{"formula": "hydrogen interstitial (H_i) in amorphous In-W oxide with In:W = 5:1", "case": "EF = E_CBM, μ = ½E(H₂)", "xc": "HISS", "remark": "a learned potential made the glass; not checked against measurements; single trapped electrons weren't searched, and may be lower in hybrids", "σ(E_f) at the most stable site across samples, q = +1 [eV]": 0.19, "sample-to-sample spread (1σ) in the formation energy at the most stable site for charge -1, taking only the hydride form for charge -1 [eV]": 0.05}
{"formula": "α-Al₂O₃ (0001), clean surface", "case": "reaction Al(SCH3)2* + CH3SH(g) → Al(SCH3)3* + H* (on O) at a top Al atom (originally bonded to 3 O), A = 1.37 nm² per surface cell", "xc": "ωB97M-V//r2SCAN+rVV10", "remark": "not checked against measurements", "ΔE of ligand uptake [eV]": -2.63}